Calculated properties

compound	space group	case	functional	remark	result
CoSi2	Fm-3m	F migration by the interstitial mechanism, at the highest saddle for diffusion in three dimensions, F next to 1 Si and 1 Co	DFT-r2SCAN	-	QTAIM atomic charge q(F) -0.91 e; QTAIM atomic basin volume of F 8.8 Å³
AlN(10-10) (clean surface)	-	F atom (bonded to C; F-C 1.30 Å; one of 2 alike) of intact adsorbed hexafluorobutadiene, areal coverage of 1.08 per square nanometer	r²SCAN on r²SCAN+rVV10 geometries	at best metastable, as a reacted form is lower	atoms-in-molecules (AIM) charge on F in the ground state -0.65 e; Bader charge on core-ionised F, counting the hole's positive charge 0.08 e; Bader electrons gained by the adsorbate upon core-hole creation (overestimates the charge transfer) 0.21
OH-terminated m-HfO2(-111) (terminal OH: 2.3 nm⁻², bridging OH: 2.3 nm⁻²)	-	F atom (bonded to Hf of the surface) of reacted SF4 (split into F3S (on O) and F (on Hf)), areal coverage of 0.76 per square nanometer	r²SCAN on r²SCAN+rVV10 geometries	other products may be lower	atoms-in-molecules (AIM) charge on F in the ground state -0.72 e; Bader charge on core-ionised F, counting the hole's positive charge 0.01 e; Bader electrons gained by the adsorbate upon core-hole creation (overestimates the charge transfer) 0.23
clean Al(111) surface	-	F atom (in F5W; bonded to W; F-W 1.88 Å) of the adsorbed product of the step WF6 → WF5* + F*, areal coverage of 0.91 per square nanometer	r²SCAN on r²SCAN+rVV10 geometries	the product may have lower forms	atoms-in-molecules (AIM) charge on F in the ground state -0.63 e; Bader charge on core-ionised F, counting the hole's positive charge 0.00 e; Bader electrons gained by the adsorbate upon core-hole creation (overestimates the charge transfer) 0.82
2×1-reconstructed Si(100) slab with both atoms of every dimer singly F-terminated	-	F atom (in F4S, which has no bond to the surface; bonded to S; F-S 1.55 Å; one of 2 alike) of reacted SF6 (split into F4S (with no bond to the surface) and 2 × F (on Si)), areal coverage of 0.85 per square nanometer	r²SCAN on r²SCAN+rVV10 geometries	other products may be lower; less sure, as electrons probably drifted into a level that the hole pulls down	Bader charge on core-ionised F, counting the hole's positive charge 0.05 e; Bader electrons gained by the adsorbate upon core-hole creation (overestimates the charge transfer) 0.10